crystal  case  theory  remark  aluminum-27 nuclear quadrupole coupling eQV_zz/h [MHz]  atomic spin population (Voronoi partitioning) [electrons]
corundum (alumina)  fluorine substitutional on oxygen complexed with a missing aluminum atom (F_O–v_Al), charge -1, spin 1/2, about C1 symmetry, nucleus: Al with 6 O at 1.82 to 2.01 Å, 1.87 Å from the atom with the most spin  r²SCAN on HSE06 geometries  -  -2.02  -0.005
wurtzite aluminum nitride  aluminum on the nitrogen site (Al_N), charge +3, spin 1/2, about C1 symmetry, nucleus: Al with 2 N at 2.00 to 2.08 Å and 4 Al at 2.31 to 2.61 Å, part of the defect and with the most spin  PBEsol on HSE06 geometries  this charge is never the stable one  15.1  0.324